Relaxed structures from a DFT study of these cases:
- Mg on Ga's site with added H near the interface of amorphous HfO2 on amorphous InGaZnO4
- Mg on Ga's site near the interface of amorphous HfO2 on amorphous InGaZnO4

They can include metastable forms and reference structures, such as a clean host or a free molecule. Learned potentials proposed many of the starting structures, and made any amorphous part.

A periodic cell (Ga19HHf40In20MgO160Zn20, charge +3, net moment 1 μB), relaxed in r2SCAN:
261
Lattice="11 0 0 0 11 0 0 0 26.3517" pbc="T T T"
O 7.836 0.979 0.106
O 6.05 8.372 0.125
In 1.737 9.318 0.214
O 5.194 0.079 0.449
O 4.366 5.71 0.458
Ga 0.938 4.377 0.708
O 3.425 8.227 0.712
In 9.494 2.205 0.852
O 10.426 5.637 0.929
Zn 5.228 2.041 0.966
O 0.199 8.013 1.097
Zn 6.984 7.485 1.604
O 7.594 9.793 1.577
O 7.187 5.412 1.716
In 4.831 9.566 1.799
In 9.727 9.612 1.828
O 0.777 10.329 1.832
In 1.903 1.072 1.895
O 1.942 5.469 1.906
Zn 7.242 0.615 2.022
O 0.895 2.945 2.038
O 3.698 2.155 2.184
O 6.694 2.436 2.283
Ga 9.015 5.524 2.263
O 8.785 7.486 2.276
Ga 0.643 6.782 2.409
In 3.624 6.69 2.478
O 9.24 0.852 2.609
O 9.264 3.665 2.635
O 5.407 7.792 2.819
O 3.226 10.446 2.847
Zn 2.933 3.774 2.873
Zn 6.217 4.195 2.964
O 1.914 7.854 3.179
O 5.9 10.937 3.364
O 4.51 4.859 3.453
O 10.464 5.959 3.622
Ga 1.595 9.656 3.58
Zn 4.227 0.946 3.704
In 0.121 3.879 3.822
Zn 8.206 2.471 3.862
O 10.345 9.333 3.894
O 1.231 0.653 4.084
O 7.704 6.037 4.549
In 9.172 7.642 4.525
In 10.201 0.399 4.59
O 2.014 4.095 4.575
In 5.864 7.265 4.816
Ga 6.853 10.435 4.844
O 3.728 6.857 4.869
O 6.775 3.342 4.957
O 7.355 8.726 4.974
O 8.174 0.744 5.218
O 10.202 2.656 5.206
O 3.752 1.769 5.367
O 2.086 9.473 5.429
In 3.685 4.827 5.555
Ga 7.285 4.85 5.901
Zn 5.454 2.192 5.999
In 2.036 0.644 6.083
Ga 3.012 8.027 6.071
O 5.977 0.104 6.345
O 5.654 5.648 6.316
O 9.936 7.528 6.479
O 10.954 10.741 6.475
O 4.774 8.479 6.693
Zn 0.415 8.795 6.773
Ga 10.652 3.062 6.963
Ga 7.761 1.001 7.079
O 1.842 7.397 7.316
O 0.08 4.774 7.445
O 8.334 4.912 7.415
Ga 4.867 10.142 7.491
O 1.021 1.923 7.605
O 6.495 2.316 7.638
O 3.323 4.479 7.577
Ga 9.773 6.112 7.596
O 3.143 10.763 7.699
O 9.2 2.18 7.78
Zn 5.528 6.975 7.764
Zn 1.768 5.598 8.069
O 8.42 10.619 8.095
In 10.399 0.366 8.413
O 7.159 7.352 8.707
O 0.592 9.527 8.819
In 7.817 3.457 8.947
O 5.671 10.503 9.11
Zn 5.501 1.476 9.209
Zn 2.046 2.203 9.181
Ga 2.373 9.975 9.234
Ga 4.211 4.517 9.277
O 4.546 6.384 9.3
O 10.212 6.687 9.349
In 7.522 9.251 9.343
O 3.982 2.647 9.573
O 3.608 8.809 9.84
O 6.145 4.454 10.032
O 2.385 5.402 10.085
Ga 10.881 8.345 10.081
O 2.302 0.429 10.334
O 7.109 1.858 10.299
O 10.232 0.965 10.363
Ga 3.126 7.147 10.515
In 6.343 6.6 10.569
O 9.274 9.101 10.605
O 8.947 3.955 10.667
Ga 9.604 5.692 10.799
O 1.422 2.749 10.954
Mg 4.868 9.872 10.985
O 1.364 7.895 11.084
O 6.502 8.718 11.21
In 8.499 0.708 11.365
H 5.925 1.221 11.403
Zn 0.747 0.598 11.586
In 3.415 1.923 11.629
Ga 1.692 4.436 11.627
O 5.136 0.748 11.721
Zn 6.904 3.48 11.711
O 8.177 6.437 11.663
O 10.983 5.211 11.902
O 4.54 6.806 11.914
O 3.491 3.994 12.137
In 9.898 3.275 12.541
In 8.546 8.472 12.537
O 0.282 9.956 12.564
O 4.073 9.414 12.758
O 7.947 2.207 12.864
Ga 4.469 5.273 12.917
Ga 1.04 8.329 12.963
O 8.105 10.547 13
O 10.757 1.532 13.172
O 6.202 4.594 13.174
O 2.606 1.005 13.312
Zn 5.473 8.302 13.278
O 10.36 7.495 13.368
O 1.996 6.69 13.453
O 1.114 3.903 13.588
Zn 7.741 5.867 13.781
O 7.141 7.699 13.858
O 9.353 4.652 14.023
Zn 10.247 10.702 13.953
Hf 0.205 5.75 14.152
Zn 3.23 10.323 14.169
Hf 1.397 2.108 14.478
Hf 7.407 0.989 14.598
O 4.236 5.501 14.745
O 1.81 8.847 14.755
O 5.642 2.269 15.046
O 4.732 8.223 15.151
Hf 2.98 7.134 15.259
Hf 5.678 4.244 15.395
O 8.937 10.891 15.388
O 0.646 0.318 15.521
O 8.403 2.377 15.708
O 7.327 5.261 15.74
O 6.074 10.838 15.686
O 2.852 2.603 15.834
O 1.633 5.665 15.828
O 0.053 2.795 15.922
O 10.188 6.031 15.94
O 3.344 10.719 16.057
Hf 9.189 4.271 16.215
Hf 4.518 1.262 16.497
Hf 9.97 1.155 16.574
Hf 5.833 9.027 16.687
Hf 1.285 9.732 16.709
O 7.518 8.075 16.905
O 2.409 7.861 17.126
O 10.805 8.261 17.152
O 5.37 4.256 17.324
Hf 1.76 3.347 17.477
Hf 0.603 6.412 17.458
O 10.883 4.335 17.652
O 5.058 7.383 17.779
O 10.464 10.606 17.836
O 5.839 1.444 18.02
O 8.305 4.612 17.987
Hf 6.76 6.093 18.097
Hf 9.037 8.759 18.136
O 3.462 2.262 18.247
O 9.325 2.003 18.302
O 2.251 10.248 18.345
O 5.125 9.875 18.483
O 2.114 5.133 18.554
O 7.97 10.416 18.573
O 1.019 1.975 18.661
Hf 3.543 8.49 18.968
Hf 5.216 3.2 19.118
O 8.107 7.177 19.174
Hf 9.829 3.803 19.318
O 10.588 6.092 19.334
Hf 9.642 0.448 19.638
Hf 6.3 0.221 19.72
Hf 2.54 0.834 19.651
O 5.849 5.291 19.675
O 1.664 7.75 19.67
O 9.966 8.852 19.998
O 6.83 2.486 20.15
O 4.545 1.246 20.356
Hf 1.391 5.741 20.375
O 0.482 0.154 20.612
O 8.64 4.796 20.579
O 4.284 7.588 20.626
O 2.983 9.899 20.601
O 4.149 3.82 20.742
O 0.439 4.009 20.739
O 9.661 2.219 20.777
O 8.091 0.162 20.933
Hf 9.257 6.727 20.897
Hf 0.804 9.1 21.013
O 2.259 1.967 21.374
O 5.965 9.903 21.433
Hf 4.685 5.703 21.529
Hf 7.528 3.521 21.706
O 0.168 7.011 21.76
Hf 0.371 2.212 21.86
O 7.859 7.805 21.875
O 2.566 5.939 21.984
Hf 4.167 9.206 22.217
Hf 4.115 2.297 22.253
O 6.498 5.183 22.314
Hf 7.88 9.772 22.39
O 2.069 8.674 22.602
O 10.021 9.547 22.59
O 3.999 0.2 22.825
O 6.151 2.39 22.866
O 8.956 5.677 22.913
O 4.144 4.262 23.136
O 5.082 7.356 23.122
O 8.678 2.908 23.26
Hf 1.519 6.947 23.437
O 0.605 0.804 23.466
O 0.386 3.381 23.52
Hf 7.235 6.709 23.555
O 8.486 0.122 24.038
O 7.248 8.736 24.127
O 3.28 2.142 24.274
Hf 9.711 4.396 24.328
Hf 10.388 10.417 24.369
O 6.099 0.269 24.536
Hf 7.278 1.962 24.54
O 3.918 9.26 24.533
O 0.075 6.027 24.614
O 2.941 6.3 24.73
Hf 4.102 0.247 24.84
O 0.582 8.639 24.884
Hf 1.192 2.069 25.009
O 5.795 5.771 25
Hf 4.021 4.261 25.064
O 8.428 6.301 25.33
Hf 4.518 7.436 25.299
O 5.594 3.025 25.683
O 8.291 3.505 25.657
Hf 7.233 9.996 25.762
O 10.75 0.847 25.927
Hf 10.123 7.271 25.875
O 9.266 9.259 25.939
O 10.786 3.384 25.953
O 2.3 3.681 25.997
O 2.367 0.401 26.094
Zn 6.996 4.825 26.233

A periodic cell (Ga19HHf40In20MgO160Zn20, charge +4), relaxed in r2SCAN:
261
Lattice="11 0 0 0 11 0 0 0 26.3517" pbc="T T T"
O 7.851 1 0.111
O 6.077 8.391 0.118
In 1.734 9.297 0.235
O 4.423 5.709 0.424
O 5.179 0.097 0.451
Ga 0.901 4.346 0.712
O 3.461 8.255 0.651
In 9.53 2.192 0.892
O 10.381 5.589 0.864
Zn 5.218 2.051 0.982
O 0.217 7.957 1.115
Zn 6.998 7.524 1.623
O 7.604 9.786 1.571
O 7.193 5.426 1.71
In 4.836 9.566 1.807
In 9.724 9.575 1.848
O 0.771 10.295 1.846
In 1.884 1.054 1.9
Zn 7.252 0.61 2.04
O 0.772 2.864 1.99
O 1.877 5.386 1.966
O 3.666 2.163 2.18
Ga 9.026 5.511 2.227
In 3.675 6.596 2.234
O 6.665 2.425 2.311
O 8.793 7.468 2.277
Ga 0.688 6.783 2.476
O 9.238 0.84 2.631
O 9.239 3.661 2.647
O 5.381 7.767 2.791
O 3.229 10.46 2.833
Zn 2.96 3.776 2.906
Zn 6.246 4.207 2.977
O 2.02 7.846 3.115
O 5.892 10.92 3.371
O 4.529 4.868 3.462
O 10.465 5.947 3.615
Ga 1.643 9.628 3.579
Zn 4.232 0.954 3.699
In 0.117 3.855 3.803
Zn 8.218 2.456 3.896
O 10.327 9.288 3.907
O 1.229 0.625 4.086
O 7.667 6.01 4.541
In 9.128 7.614 4.53
In 10.198 0.361 4.589
O 2.006 4.024 4.588
In 5.799 7.216 4.785
O 3.69 6.827 4.935
Ga 6.831 10.404 4.859
O 6.78 3.322 4.975
O 7.298 8.682 4.965
O 8.168 0.705 5.227
O 10.192 2.641 5.199
O 3.752 1.75 5.371
O 2.076 9.447 5.434
In 3.657 4.818 5.572
Ga 7.269 4.84 5.913
Zn 5.452 2.183 5.998
In 2.029 0.632 6.082
Ga 2.998 8.011 6.118
O 5.639 5.621 6.34
O 5.974 0.09 6.366
O 9.913 7.516 6.478
O 10.945 10.73 6.481
O 4.753 8.479 6.73
Zn 0.389 8.788 6.766
Ga 10.648 3.052 6.953
Ga 7.752 0.989 7.079
O 8.314 4.923 7.432
O 1.807 7.409 7.365
O 0.067 4.763 7.452
Ga 4.852 10.14 7.51
O 1.01 1.911 7.612
O 6.489 2.309 7.645
O 3.287 4.454 7.593
Ga 9.767 6.103 7.597
O 3.127 10.765 7.712
O 9.19 2.179 7.775
Zn 5.524 6.971 7.762
Zn 1.749 5.595 8.081
O 8.405 10.627 8.127
In 10.389 0.374 8.414
O 7.126 7.375 8.751
O 0.566 9.541 8.834
In 7.813 3.453 8.945
O 5.649 10.503 9.142
Zn 5.499 1.48 9.203
Zn 2.051 2.195 9.178
Ga 2.351 9.965 9.236
Ga 4.199 4.51 9.273
O 4.529 6.374 9.295
O 10.185 6.691 9.354
In 7.49 9.27 9.372
O 3.978 2.639 9.586
O 3.589 8.8 9.844
O 6.133 4.449 10.039
O 2.373 5.391 10.101
Ga 10.854 8.348 10.076
O 7.096 1.859 10.313
O 2.314 0.413 10.355
O 10.221 0.982 10.369
Ga 3.111 7.138 10.512
In 6.32 6.585 10.58
O 9.245 9.11 10.622
O 8.923 3.961 10.679
Ga 9.587 5.696 10.804
O 1.423 2.731 10.964
Mg 4.812 9.893 10.998
O 1.339 7.893 11.078
O 6.447 8.715 11.282
In 8.49 0.703 11.363
H 5.919 1.214 11.405
Zn 0.741 0.619 11.576
In 3.424 1.915 11.633
Ga 1.683 4.425 11.63
Zn 6.896 3.474 11.707
O 8.164 6.447 11.678
O 5.147 0.748 11.774
O 10.97 5.207 11.906
O 4.528 6.783 11.909
O 3.478 3.976 12.161
In 9.886 3.283 12.541
In 8.556 8.475 12.557
O 0.286 9.978 12.566
O 4.018 9.376 12.748
O 7.948 2.208 12.872
Ga 4.464 5.26 12.915
Ga 1.046 8.345 12.947
O 8.121 10.551 13.013
O 10.761 1.547 13.181
O 6.206 4.593 13.18
Zn 5.478 8.327 13.234
O 2.624 1.009 13.339
O 10.363 7.512 13.372
O 1.99 6.706 13.451
O 1.111 3.916 13.595
Zn 7.732 5.868 13.77
O 7.127 7.707 13.868
Zn 10.234 10.713 13.949
O 9.347 4.663 14.032
Hf 0.207 5.763 14.149
Zn 3.235 10.32 14.149
Hf 1.396 2.122 14.475
Hf 7.409 1.011 14.597
O 4.238 5.51 14.745
O 1.818 8.87 14.744
O 5.645 2.286 15.047
O 4.754 8.235 15.122
Hf 2.99 7.148 15.239
Hf 5.68 4.259 15.396
O 8.93 10.905 15.399
O 0.638 0.334 15.518
O 8.408 2.394 15.715
O 6.053 10.859 15.677
O 2.859 2.619 15.833
O 7.327 5.288 15.757
O 1.644 5.683 15.822
O 0.066 2.811 15.935
O 10.198 6.048 15.942
O 3.326 10.733 16.034
Hf 9.194 4.292 16.212
Hf 4.506 1.283 16.478
Hf 9.972 1.166 16.576
Hf 5.846 9.038 16.663
Hf 1.293 9.753 16.696
O 7.537 8.105 16.879
O 2.425 7.882 17.111
O 10.819 8.285 17.134
O 5.37 4.245 17.323
Hf 0.624 6.44 17.45
Hf 1.778 3.372 17.475
O 10.896 4.35 17.644
O 5.068 7.397 17.747
O 10.478 10.624 17.841
O 5.817 1.435 18.019
O 8.314 4.622 17.991
Hf 6.777 6.096 18.086
Hf 9.052 8.783 18.123
O 3.471 2.273 18.245
O 9.347 2.018 18.312
O 2.292 10.284 18.317
O 2.13 5.153 18.545
O 5.149 9.868 18.48
O 7.985 10.44 18.573
O 1.038 2.014 18.679
Hf 3.544 8.505 18.957
Hf 5.217 3.213 19.132
O 8.119 7.189 19.145
Hf 9.854 3.811 19.321
O 10.6 6.098 19.31
Hf 9.65 0.464 19.647
O 1.662 7.768 19.645
Hf 6.311 0.221 19.734
Hf 2.551 0.851 19.668
O 5.845 5.302 19.652
O 9.975 8.855 19.984
O 6.84 2.477 20.136
O 4.553 1.254 20.352
Hf 1.409 5.76 20.371
O 0.49 0.165 20.6
O 8.644 4.804 20.564
O 4.281 7.586 20.599
O 2.982 9.91 20.588
O 0.453 4.028 20.728
O 9.652 2.244 20.799
O 4.165 3.823 20.761
O 8.099 0.173 20.939
Hf 9.276 6.746 20.874
Hf 0.808 9.111 21.015
O 2.274 1.977 21.39
O 5.971 9.909 21.421
Hf 4.703 5.71 21.541
Hf 7.568 3.482 21.705
O 0.187 7.024 21.735
O 7.88 7.826 21.837
Hf 0.382 2.236 21.876
O 2.583 5.939 21.977
Hf 4.178 9.192 22.216
Hf 4.129 2.322 22.29
O 6.537 5.162 22.271
Hf 7.909 9.775 22.397
O 2.082 8.684 22.591
O 10.037 9.549 22.58
O 4.046 0.204 22.809
O 6.171 2.393 22.868
O 8.99 5.67 22.854
O 5.1 7.348 23.055
O 4.174 4.275 23.178
O 8.689 2.918 23.299
Hf 1.538 6.953 23.439
O 0.601 0.801 23.453
O 0.399 3.388 23.519
Hf 7.256 6.707 23.519
O 8.492 0.105 24.05
O 7.241 8.741 24.11
O 3.265 2.102 24.265
Hf 9.696 4.412 24.376
Hf 10.401 10.413 24.379
O 3.977 9.245 24.479
O 6.101 0.305 24.576
Hf 7.275 2.009 24.588
O 0.101 6.019 24.593
O 2.971 6.321 24.699
Hf 4.1 0.224 24.851
O 5.889 5.819 24.872
O 0.601 8.628 24.885
Hf 1.196 2.056 25
Hf 4.003 4.34 25.143
O 8.485 6.297 25.241
Hf 4.587 7.418 25.298
O 5.583 3.065 25.706
O 8.253 3.563 25.683
Hf 7.268 10.002 25.762
O 10.768 0.817 25.927
O 10.765 3.349 25.922
Hf 10.154 7.26 25.868
O 9.284 9.239 25.938
O 2.281 3.676 25.997
O 2.37 0.37 26.092
Zn 6.863 4.843 26.254

A periodic cell (Ga19HHf40In20MgO160Zn20), relaxed in r2SCAN:
261
Lattice="11 0 0 0 11 0 0 0 26.3517" pbc="T T T"
O 7.873 1.043 0.055
O 6.059 8.396 0.103
In 1.731 9.313 0.23
O 4.395 5.703 0.431
O 5.189 0.083 0.464
Ga 0.886 4.34 0.716
O 3.443 8.262 0.664
In 9.528 2.169 0.873
O 10.395 5.605 0.893
Zn 5.237 2.025 0.981
O 0.215 7.967 1.119
O 7.633 9.778 1.533
Zn 6.986 7.496 1.585
O 7.191 5.425 1.687
In 4.85 9.56 1.813
O 0.746 10.298 1.846
In 1.885 1.046 1.892
In 9.701 9.556 1.851
O 0.768 2.85 1.989
O 1.856 5.366 1.989
Zn 7.262 0.593 2.064
O 3.662 2.157 2.186
Ga 9.006 5.518 2.234
In 3.649 6.597 2.194
O 6.618 2.421 2.347
O 8.789 7.458 2.309
Ga 0.66 6.769 2.469
O 9.251 0.883 2.65
O 9.238 3.671 2.636
O 5.368 7.743 2.78
O 3.206 10.444 2.817
Zn 2.957 3.773 2.905
Zn 6.191 4.212 2.888
O 1.995 7.826 3.131
O 5.85 10.855 3.413
O 4.514 4.886 3.471
O 10.469 5.936 3.644
Ga 1.625 9.616 3.57
Zn 4.232 0.935 3.692
Zn 8.154 2.449 3.811
In 0.109 3.849 3.793
O 10.331 9.299 3.92
O 1.232 0.624 4.087
O 7.679 5.987 4.536
In 9.128 7.609 4.519
In 10.195 0.385 4.579
O 2 4.002 4.595
In 5.802 7.17 4.745
Ga 6.823 10.374 4.87
O 6.802 3.276 5.006
O 3.693 6.828 4.967
O 7.289 8.649 4.996
O 8.168 0.673 5.227
O 10.215 2.638 5.208
O 3.755 1.736 5.373
O 2.071 9.441 5.434
In 3.651 4.812 5.565
Ga 7.28 4.808 5.895
Zn 5.461 2.166 5.988
In 2.028 0.634 6.075
Ga 3.009 8.022 6.136
O 5.648 5.59 6.319
O 5.982 0.091 6.375
O 9.92 7.523 6.473
O 10.954 10.743 6.479
O 4.755 8.496 6.74
Zn 0.397 8.798 6.757
Ga 10.655 3.062 6.952
Ga 7.759 0.996 7.066
O 0.072 4.774 7.447
O 8.337 4.902 7.409
O 1.807 7.411 7.368
Ga 4.856 10.152 7.524
O 1.019 1.924 7.611
O 6.495 2.309 7.648
O 3.28 4.446 7.587
Ga 9.76 6.113 7.595
Zn 5.574 6.975 7.712
O 3.126 10.772 7.703
O 9.201 2.181 7.775
Zn 1.753 5.602 8.09
O 8.432 10.631 8.099
In 10.41 0.378 8.416
O 7.2 7.332 8.664
O 0.599 9.547 8.826
In 7.815 3.46 8.94
O 5.662 10.531 9.13
Zn 5.5 1.484 9.209
Zn 2.056 2.224 9.176
O 4.544 6.397 9.229
Ga 4.214 4.535 9.259
O 10.227 6.682 9.342
In 7.536 9.245 9.306
Ga 2.38 9.985 9.25
O 3.989 2.663 9.587
O 3.624 8.824 9.841
O 6.145 4.471 10.02
O 2.403 5.399 10.09
Ga 10.896 8.346 10.074
O 2.301 0.453 10.33
O 7.106 1.881 10.303
O 10.23 0.975 10.369
In 6.331 6.632 10.539
Ga 3.147 7.154 10.502
O 9.299 9.098 10.591
O 8.96 3.953 10.655
Ga 9.603 5.695 10.79
O 1.415 2.766 10.945
O 1.378 7.896 11.07
O 6.566 8.742 11.117
Mg 4.888 9.857 11.053
In 8.49 0.72 11.357
H 5.929 1.249 11.399
Zn 0.754 0.62 11.594
In 3.423 1.925 11.631
Ga 1.696 4.444 11.635
O 8.165 6.422 11.638
Zn 6.905 3.5 11.705
O 5.16 0.772 11.76
O 4.535 6.756 11.835
O 10.986 5.223 11.894
O 3.47 3.981 12.188
In 9.901 3.287 12.544
In 8.489 8.47 12.49
O 0.313 9.973 12.568
O 4.063 9.381 12.758
O 7.945 2.219 12.862
Ga 4.472 5.286 12.9
Ga 1.056 8.337 12.952
O 8.107 10.558 12.99
O 10.74 1.537 13.176
O 6.196 4.589 13.176
O 2.582 1.038 13.301
O 10.362 7.509 13.345
O 1.995 6.695 13.443
Zn 5.445 8.339 13.431
O 1.08 3.907 13.595
Zn 7.732 5.882 13.785
O 7.144 7.698 13.844
Zn 10.226 10.693 13.931
O 9.345 4.67 14.016
Hf 0.2 5.775 14.146
Zn 3.257 10.331 14.141
Hf 1.388 2.111 14.485
Hf 7.388 0.995 14.592
O 4.248 5.541 14.73
O 1.79 8.845 14.773
O 5.625 2.281 15.044
Hf 2.978 7.166 15.267
O 4.695 8.242 15.33
Hf 5.664 4.26 15.396
O 8.919 10.892 15.374
O 0.628 0.33 15.514
O 8.383 2.379 15.702
O 7.322 5.254 15.738
O 6.067 10.852 15.704
O 2.839 2.633 15.839
O 1.632 5.682 15.826
O 0.023 2.802 15.922
O 10.185 6.039 15.939
O 3.306 10.774 16.032
Hf 9.191 4.277 16.21
Hf 4.512 1.278 16.505
Hf 9.951 1.155 16.561
Hf 1.292 9.752 16.707
Hf 5.851 9.045 16.755
O 7.528 8.053 16.913
O 2.406 7.861 17.149
O 10.806 8.271 17.145
O 5.351 4.259 17.324
Hf 1.76 3.36 17.489
Hf 0.608 6.428 17.458
O 10.89 4.348 17.652
O 10.467 10.614 17.815
O 5.105 7.407 17.899
O 5.841 1.466 18.023
O 8.313 4.601 17.979
Hf 6.754 6.105 18.119
Hf 9.037 8.754 18.135
O 9.319 1.988 18.298
O 3.459 2.275 18.254
O 2.251 10.27 18.343
O 5.099 9.921 18.504
O 2.121 5.144 18.558
O 7.953 10.405 18.551
O 1.016 1.998 18.678
Hf 3.549 8.498 18.993
Hf 5.211 3.211 19.14
O 8.122 7.173 19.184
Hf 9.836 3.782 19.307
O 10.592 6.12 19.326
Hf 9.665 0.426 19.636
Hf 6.305 0.249 19.733
Hf 2.554 0.84 19.673
O 5.846 5.278 19.677
O 1.663 7.766 19.68
O 9.976 8.926 19.975
O 6.837 2.489 20.151
O 4.552 1.266 20.363
Hf 1.392 5.762 20.379
O 0.507 0.166 20.607
O 8.646 4.775 20.555
O 4.266 7.588 20.642
O 2.992 9.917 20.606
O 0.434 4.03 20.732
O 9.685 2.205 20.763
O 4.16 3.826 20.78
O 8.106 0.167 20.916
Hf 9.262 6.695 20.907
Hf 0.798 9.117 21.029
O 2.269 1.987 21.383
O 5.981 9.918 21.432
Hf 4.685 5.713 21.57
Hf 7.531 3.523 21.719
O 0.169 7.021 21.751
O 7.895 7.825 21.846
Hf 0.381 2.232 21.866
O 2.56 5.931 21.987
Hf 4.183 9.215 22.239
Hf 4.123 2.326 22.31
O 6.523 5.196 22.271
Hf 7.897 9.774 22.384
O 2.081 8.685 22.599
O 10.066 9.546 22.568
O 4.027 0.214 22.831
O 6.158 2.405 22.866
O 8.972 5.665 22.872
O 5.093 7.378 23.08
O 4.159 4.28 23.202
O 8.701 2.905 23.256
O 0.609 0.807 23.448
Hf 1.536 6.959 23.448
O 0.401 3.39 23.517
Hf 7.256 6.718 23.551
O 8.513 0.116 24.008
O 7.262 8.755 24.112
O 3.26 2.112 24.288
Hf 9.693 4.418 24.342
Hf 10.396 10.413 24.365
O 3.963 9.255 24.503
O 6.118 0.296 24.56
Hf 7.304 1.988 24.572
O 0.103 6.015 24.603
O 2.958 6.33 24.701
Hf 4.121 0.231 24.856
O 5.898 5.828 24.874
O 0.612 8.625 24.881
Hf 1.201 2.061 24.995
Hf 4.009 4.341 25.166
O 8.487 6.337 25.275
Hf 4.587 7.41 25.304
O 8.25 3.588 25.624
O 5.577 3.055 25.712
Hf 7.271 10.018 25.783
O 10.788 0.812 25.917
O 10.753 3.35 25.923
Hf 10.158 7.267 25.864
O 9.302 9.248 25.905
O 2.269 3.681 26.006
O 2.379 0.378 26.105
Zn 6.87 4.834 26.233
